Crystal	Theory	Result
P63/mmc Ru(10-10) on Fm-3m BaO(100)	r2SCAN+rVV10	smallest cross-interface atomic separation 2.09 Å; interfacial dipole energy 3.41 eV
YPt2(111) [Fd-3m] on a Li3Sb(111) [Fm-3m] substrate	r2SCAN+rVV10	smallest cross-interface atomic separation 2.57 Å; interfacial dipole energy -0.140 eV
Pt(111) [Fm-3m] on a ZrTe(10-11) [P-6m2] substrate	r2SCAN+rVV10	smallest cross-interface atomic separation 2.55 Å; Φ(Pt) − Φ(ZrTe) 2.65 eV
MnPS3(001) [C2/m] on a Si(111) [Fd-3m] substrate, coincidence cell 3	r2SCAN+rVV10	smallest cross-interface atomic separation 3.19 Å
ZrSiS(001) [P4/nmm] on a Zn2SnO4(100) [Imma] [spinel (110)] substrate	r2SCAN+rVV10	smallest cross-interface atomic separation 2.17 Å; interfacial dipole energy -0.539 eV
NdMg2(100) [Fd-3m] on an AlSb(100) [F-43m] substrate, coincidence cell 2	r2SCAN+rVV10	smallest cross-interface atomic separation 2.85 Å; interfacial dipole energy -1.27 eV
LaOBr(001) [P4/nmm] on a Si(100) [Fd-3m] substrate	r2SCAN+rVV10	smallest cross-interface atomic separation 2.57 Å; interfacial dipole energy -0.503 eV
Fm-3m LaS(100) on C2/c Pd5B2(100)	r2SCAN+rVV10	smallest cross-interface atomic separation 2.52 Å
RhTe(10-10) [P63/mmc] on a SrS(100) [Fm-3m] substrate	r2SCAN+rVV10	smallest cross-interface atomic separation 3.23 Å; interfacial dipole energy 0.719 eV
MoSi2(101) [I4/mmm] on a BeSe(110) [F-43m] substrate	r2SCAN+rVV10	smallest cross-interface atomic separation 2.17 Å; interfacial dipole energy 0.365 eV
Ru(0001) [P63/mmc] on a Sr3V2O8(0001) [R-3m] substrate	r2SCAN+rVV10	smallest cross-interface atomic separation 2.32 Å; interfacial dipole energy 3.92 eV
PbF4(001) [I4/mmm] on a SiC(100) [F-43m] substrate	r2SCAN+rVV10	smallest cross-interface atomic separation 1.61 Å
Bi3Se4(0001) [R-3m] on an Al2O3(0001) [R-3c] substrate	r2SCAN+rVV10	smallest cross-interface atomic separation 2.59 Å; interfacial dipole energy -1.21 eV
LaZn5(10-10) [P6/mmm] on a CdCl2(0001) [R-3m] substrate	r2SCAN+rVV10	smallest cross-interface atomic separation 2.55 Å; interfacial dipole energy -1.57 eV
Al(100) [Fm-3m] on a CaO(100) [Fm-3m] substrate, coincidence cell 2	r2SCAN+rVV10	smallest cross-interface atomic separation 1.84 Å; interfacial dipole energy 2.63 eV
Imma MgB7(011) on P3121 GeO2(10-10)	r2SCAN+rVV10	smallest cross-interface atomic separation 1.41 Å; interfacial dipole energy 0.0222 eV
Ni2Si(001) [Pnma] on an AlSb(110) [F-43m] substrate	r2SCAN+rVV10	smallest cross-interface atomic separation 2.39 Å; interfacial dipole energy 0.138 eV
Fe(100) [Im-3m] on a LiF(100) [Fm-3m] substrate	r2SCAN+rVV10	smallest cross-interface atomic separation 2.35 Å; interfacial dipole energy 1.98 eV
LuRh2(110) [Fd-3m] on a SrO(100) [Fm-3m] substrate, coincidence cell 2	r2SCAN+rVV10	smallest cross-interface atomic separation 2.15 Å; interfacial dipole energy 2.91 eV
Nb2AlC(0001) [P63/mmc] on a SrHfO3(001) [Pnma] substrate	r2SCAN+rVV10	smallest cross-interface atomic separation 2.06 Å; interfacial dipole energy 1.81 eV
NbAs2(001) [C2/m] on a GaN(10-10) [P63mc] substrate	r2SCAN+rVV10	smallest cross-interface atomic separation 2.09 Å; interfacial dipole energy -0.511 eV
Fm-3m Au(100) on Fd-3m Ge(100)	r2SCAN+rVV10	smallest cross-interface atomic separation 2.52 Å; interfacial dipole energy 0.531 eV
Fe4N(110) [Pm-3m] on a CuGaS2(110) [I-42d] substrate	r2SCAN+rVV10	smallest cross-interface atomic separation 2.27 Å; interfacial dipole energy -1.13 eV
TaNi3(010) [Pmmn] on a BAs(100) [F-43m] substrate, coincidence cell 2	r2SCAN+rVV10	smallest cross-interface atomic separation 2.04 Å; interfacial dipole energy -1.12 eV
Al2O3(0001) [R-3c] on a SiO2(101) [P41212] substrate, coincidence cell 2	r2SCAN+rVV10	smallest cross-interface atomic separation 1.64 Å; interfacial dipole energy -2.36 eV
TaN(10-10) [P-62m] on a GaF3(10-11) [R-3c] substrate, coincidence cell 2	r2SCAN+rVV10	smallest cross-interface atomic separation 2.06 Å; interfacial dipole energy -0.786 eV
Co(111) [Fm-3m] on a BN(0001) [P63/mmc] substrate, coincidence cell 2	r2SCAN+rVV10	smallest cross-interface atomic separation 3.11 Å; interfacial dipole energy 1.28 eV
P63/mmc Zr(0001) on Pmc21 AlGaN2(100) [wurtzite (11-20)], fit 4	r2SCAN+rVV10	smallest cross-interface atomic separation 2.17 Å; interfacial dipole energy 0.134 eV
Pt(100) [Fm-3m] on a MgS(100) [Fm-3m] substrate	r2SCAN+rVV10	smallest cross-interface atomic separation 2.37 Å; interfacial dipole energy 2.29 eV
Mo2C(010) [Pbcn] on a BN(110) [F-43m] substrate	r2SCAN+rVV10	smallest cross-interface atomic separation 1.74 Å; interfacial dipole energy -1.04 eV
Au(111) [Fm-3m] on a ZnGa2O4(111) [Fd-3m] substrate, coincidence cell 2	r2SCAN+rVV10	smallest cross-interface atomic separation 2.40 Å; interfacial dipole energy 1.15 eV
P63/mmc Tm(0001) on Fm-3m CsF(100)	r2SCAN+rVV10	smallest cross-interface atomic separation 2.13 Å; interfacial dipole energy 3.19 eV